Computed values

YTaN2 (space group R-3m), La substituting for Y, 1 in 7 / DFT-HSE06 / density of states N(E) averaged over approximately E$_{F}$ ± 0.4 eV: 0.282 states/eV per atom